Computed values

- Ba2MgZn3Si4 (space group P-4m2), Pb substituting for Si (site 1 of 3), 25% Pb: DFT-r2SCAN density of states N(E) averaged over approximately E_F ± 0.4 eV 0.179 states/eV per atom
- Br5ClCs2Ir (space group I4mm), Sb_Ir, 1 out of 4: r²SCAN+rVV10 density of states N(E) averaged over approximately E_F ± 0.4 eV 0.503 states/eV per atom, spin polarisation in the vicinity of the Fermi level -34.90 %, cell spin magnetic moment 2.019 μB, largest on-site spin moment 0.404 μB
- Ba3Cr2O8 (barium chromate(V)) (space group R-3m), Sr_Ba (10-fold site), 1 out of 6: DFT-PBEsol density of states N(E) averaged over approximately E_F ± 0.4 eV 0.397 states/eV per atom, spin polarisation in the vicinity of the Fermi level 98.02 %, cell spin magnetic moment 4 μB, largest on-site spin moment 0.716 μB
- Ni8In2P (space group P4/mmm), Te substituting for P, 1 in 4: DFT-HSE06 density of states N(E) averaged over approximately E_F ± 0.4 eV 0.393 states/eV per atom
- Au4AgZn2Al (space group R-3m), neutral Zn-on-Ag antisite, 32-atom cell: DFT-HSE06 density of states N(E) averaged over approximately E_F ± 0.4 eV 0.222 states/eV per atom
- Nb3V2CN4 (space group P3m1): DFT-r2SCAN density of states N(E) averaged over approximately E_F ± 0.4 eV 0.381 states/eV per atom
- Ge3Mn2PdSc3 (space group Amm2), neutral Ge_Pd, 36 atoms per supercell: DFT-PBEsol (remark: not the ground state) density of states N(E) averaged over approximately E_F ± 0.4 eV 0.702 states/eV per atom, spin polarisation in the vicinity of the Fermi level -23.91 %, cell spin magnetic moment 15.98 μB, largest on-site spin moment 2.242 μB
- ordered Mg0.75Zn0.25Cu2 (space group Cm), Li_Cu (site 3 of 4), 1 out of 24: DFT-HSE06 density of states N(E) averaged over approximately E_F ± 0.4 eV 0.294 states/eV per atom
- Al2LaSiZn (space group I4mm), Sr_La, 1 out of 9: DFT-PBEsol density of states N(E) averaged over approximately E_F ± 0.4 eV 0.439 states/eV per atom
- CrMnFeGa (space group F-43m), W substituting for Mn, 1 in 8: optB86b-vdW density of states N(E) averaged over approximately E_F ± 0.4 eV 1.033 states/eV per atom
- YB4 (yttrium tetraboride) (space group P4/mbm), Ga_B (site 1 of 3), 1 out of 32: DFT (LDA) density of states N(E) averaged over approximately E_F ± 0.4 eV 0.128 states/eV per atom
- Co2Pd12Rh (space group C2/m): DFT-HSE06 (remark: doubtful: the cells may be in different spin or electronic states, so their differences needn't come from the stated change) density of states N(E) averaged over approximately E_F ± 0.4 eV 0.509 states/eV per atom